First-principles data

formerly bare GaN(10-10) after exchanging 1.0 N per nm² for Br at 3 Br per N, 0.99 nm² surface cell by r²SCAN+rVV10 => energy of the highest occupied electronic state in the slab's upper half, with the vacuum level at zero -6.89 eV, LUMO level of the upper half of the slab relative to vacuum -4.88 eV